bare TiN(100), surface N atom (bonded to 5 Ti, and to Zr of the adsorbate; 0.1 Å above the adsorbate-free surface's top heavy atom) beside intact adsorbed Zr(NMe2)4, coverage 0.86 per nm² by PBEsol ΔSCF on r2SCAN+rVV10 geometries (remark: its lab check passed, but had no case like this) -> Fermi-referenced N 1s XPS binding energy calibrated to a single measured peak 397.38 eV, N 1s core-level shift with respect to the substrate line -0.05 eV
amorphous HfO2 with 6.7 F per nm², N atom (bonded to 2 H and C, and to Hf of the surface) of intact adsorbed aniline, coverage 0.84 per nm² by PBEsol ΔSCF on r2SCAN+rVV10 geometries (remark: its lab check passed, but had no case like this; one small patch, and a learned potential made the glass; the surface is metastable, as it has a lower form) -> N 1s binding energy (referenced to the vacuum level of the adsorbate-free surface, calibrated to one measured line) 406.52 eV
bare Pnma-NiSi(010) (shortest cell edge along b), N atom (bonded to H and 2 C, and to Si of the surface) of intact adsorbed HNEtMe, surface coverage 0.89 nm⁻² by PBEsol ΔSCF on r2SCAN+rVV10 geometries (remark: its lab check passed, but had no case like this; the thin slab distorts; the surface is metastable, as it has a lower form) -> Fermi-referenced N 1s XPS binding energy calibrated to a single measured peak 400.92 eV
Ir(111), with a quarter layer of O in fcc hollows (2×2), N atom (in C6H19N3Si; bonded to 2 C and Si) of reacted SiH(NMe2)3 (rearranged), coverage 0.98 per nm² by r2SCAN ΔSCF on r2SCAN+rVV10 geometries (remark: its lab check passed, but had no case like this; other products may be lower; the hole is probably overscreened in this small cell) -> Fermi-referenced N 1s XPS binding energy calibrated to a single measured peak 399.39 eV
amorphous Si3N4 with 4.3 NH2 and 4.3 NH per nm², surface N atom (bonded to 2 H and Si, and to Al of the adsorbate; 0.9 Å below the adsorbate-free surface's top heavy atom) beside intact adsorbed AlMe3, coverage 0.86 per nm² by HSE06 ΔSCF on r2SCAN+rVV10 geometries (remark: its lab check passed, but had no case like this; one small patch, and a learned potential made the glass; the surface is metastable, as it has a lower form) -> N 1s binding energy (referenced to the vacuum level of the adsorbate-free surface, calibrated to one measured line) 403.33 eV, N 1s core-level shift with respect to the substrate line 2.26 eV
bare (10-10) face of AlN, surface N atom (bonded to 3 Al, and to C of the adsorbate; level with the adsorbate-free surface's top heavy atom) beside intact adsorbed C2H4, surface coverage 1.08 nm⁻² by PBEsol ΔSCF on r2SCAN+rVV10 geometries (remark: its lab check passed, but had no case like this) -> N 1s binding energy (referenced to the vacuum level of the adsorbate-free surface, calibrated to one measured line) 401.81 eV, N 1s core-level shift with respect to the substrate line 0.46 eV
uncovered (110) face of molybdenum, N atom (in H6NSi3; bonded to 3 Si, and to Mo of the surface) of reacted trisilylamine (split into H7NSi3 (on Mo) and 2 × H (on Mo)), surface coverage 0.89 nm⁻² by r2SCAN ΔSCF on r2SCAN+rVV10 geometries (remark: its lab check passed, but had no case like this; other products may be lower) -> Fermi-referenced N 1s XPS binding energy calibrated to a single measured peak 397.26 eV
amorphous InGaZnO4 with 6.9 OH groups/nm², N atom (bonded to 2 C and Hf; accepting an H bond from O; one of 2 alike) of intact adsorbed Hf(NMe2)4, surface coverage 0.86 nm⁻² by HSE06 ΔSCF on r2SCAN+rVV10 geometries (remark: its lab check passed, but had no case like this; one small patch, and a learned potential made the glass; the surface is metastable, as it has a lower form) -> N 1s binding energy (referenced to the vacuum level of the adsorbate-free surface, calibrated to one measured line) 402.58 eV
HfO2 on InGaZn4O7 (both amorphous), added N atom (bonded to 2 O at 1.39 to 1.47 Å and 1 Ga at 1.96 Å; 0.5 Å into the amorphous HfO2 from the interface) at an O vacancy with added NH (charge +4; 0.4 Å into the amorphous InGaZn4O7 from the interface) in a stack by r2SCAN ΔSCF on HSE06 geometries (remark: atoms' shifts narrowly missed their lab check; one small model of the interface; includes a wider rearrangement of the stack; atoms move off their sites; the passivant doesn't stay bonded at the defect) -> ECL(N 1s) − E_VBM(a-InGaZn4O7) on a binding-energy scale calibrated to one measured line 399.41 eV
uncovered (110) face of tungsten, N atom (in C8H23N4Ti; bonded to 2 C and Ti) of reacted Ti(NMe2)4 (split into C8H23N4Ti (on W) and H (on W)), surface coverage 0.88 nm⁻² by r2SCAN ΔSCF on r2SCAN+rVV10 geometries (remark: its lab check passed, but had no case like this; other products may be lower; the hole is probably overscreened in this small cell; a charge-transfer final state, so the main line may lie higher) -> Fermi-referenced N 1s XPS binding energy calibrated to a single measured peak 398.23 eV
HfO2 on InGa3Zn2O8 (both amorphous), added N atom (bonded to 1 O at 1.49 Å, 2 Ga at 1.97 Å and 1 In at 2.31 Å; 6.7 Å into the amorphous InGa3Zn2O8 from the interface) at an O vacancy with added N (charge +1; 6.7 Å into the amorphous InGa3Zn2O8 from the interface) in a stack by r2SCAN ΔSCF on HSE06 geometries (remark: atoms' shifts narrowly missed their lab check; one small model of the interface; includes a wider rearrangement of the stack) -> ECL(N 1s) − E_VBM(a-InGa3Zn2O8) on a binding-energy scale calibrated to one measured line 397.65 eV
CoSi2(111) (bare, Si-Co-Si termination), N atom (bonded to N) of intact adsorbed N2, surface coverage 0.91 nm⁻² by RPBE ΔSCF on r2SCAN+rVV10 geometries (remark: its lab check passed, but had no case like this) -> Fermi-referenced N 1s XPS binding energy calibrated to a single measured peak 398.66 eV